First-principles data

Nb4MoW3B4 [Cm] by TM (remark: doubtful: it includes the strain energy of another functional's geometry) => energy of mixing from NbMoB and NbWB in the Cmcm structure -0.820 meV/atom